[HSE06 hybrid DFT] AgCu2AsS4 (Pmn21) (remark: doubtful: two programs disagree under PBEsol): median optical transition energy = 5.839 eV
[GW (G0W0 from PBEsol)] Os₄Si₃Ge (R3): median optical transition energy = 3.735 eV
[r2SCAN meta-GGA] RaNa2SiS4 (I-42m): median optical transition energy = 7.301 eV
[DFT (PBEsol)] Ge8Se2TeS5 (Cm): median optical transition energy = 1.697 eV, excess enthalpy over a mechanical mixture of Pm Ge₄SeTe₃ and Pm Ge₄SeS₃ = 22.09 meV per atom
[r2SCAN meta-GGA] ZnIn₂GeN₄ (Fmm2): median optical transition energy = 6.153 eV
[r2SCAN meta-GGA] Ag₂CdSnTe₃Se (Cm): median optical transition energy = 3.029 eV
[LAK] Yb2O2Se (P-3m1): median optical transition energy = 7.771 eV
[HSEsol] Os₄SiGe₃ (R3): median optical transition energy = 3.843 eV
[r2SCAN meta-GGA] delafossite LaCuO₂ (R3̄m): median optical transition energy = 6.770 eV
[HSE06+BSE] strontium hafnate (SrHfO₃) (P4/mbm): median optical transition energy = 7.790 eV
[r2SCAN meta-GGA] Mn₃WO₆ (R3̄) (remark: not the ground state; doubtful: two programs disagree under PBEsol): median optical transition energy = 5.216 eV
[r2SCAN meta-GGA] Li2GeS3 (Imm2): median optical transition energy = 6.955 eV
[HSE06 hybrid DFT] cubic boron arsenide (F4̄3m): median optical transition energy = 6.738 eV
[r²SCAN-L] Cd₂TaNbO₇ (Cm): median optical transition energy = 7.615 eV
[r2SCAN meta-GGA] copper(I) nitrate (CuNO₃) (R3̄c): median optical transition energy = 1.433 eV
[DFT (PBEsol)] LaCuS₂ (R3̄m): median optical transition energy = 5.255 eV
[RS-DDH] Mg2GaAl2InO8 (Cm): median optical transition energy = 13.91 eV
[HSE06 hybrid DFT] Lu₂SnGeO₇ (Imma): median optical transition energy = 11.20 eV
[DFT (PBEsol)] ZnHg₃V₄O₁₄ (C2): median optical transition energy = 5.194 eV
[BEEF-vdW] In₂AlPAs₂ (Pm): median optical transition energy = 3.910 eV
[TPSS] sodium thiophosphate (Na₃PS₄) (Pmn2₁): median optical transition energy = 7.606 eV
[r2SCAN meta-GGA] BiGa₂AlN₄ (Ama2): median optical transition energy = 5.574 eV
[HSE06 hybrid DFT] Rh2P2SeS (P21): median optical transition energy = 4.585 eV, excess enthalpy over a mechanical mixture of P213 RhPSe and P213 RhPS = 14.90 meV per atom
[HSE06 hybrid DFT] lutetium tantalate (LuTaO₄) (I4₁/a): median optical transition energy = 10.86 eV